First-principles data

According to r²SCAN on HSE06 geometries, As replacing O in beta-Ga2O3 in C2/m, No. 12 (charge 0, spin 1/2, on the O site with 3 Ga at a mean 1.91 Å, about Cs symmetry, nucleus: Ga with 6 O at 1.94 to 2.09 Å, 4.46 Å from the atom with the most spin, mean of 2 alike) (remark: this charge is never the stable one) has a ⁶⁹Ga nuclear quadrupole coupling eQV_zz/h of 10.9 MHz and a Voronoi spin population of the atom of 0.004 electrons.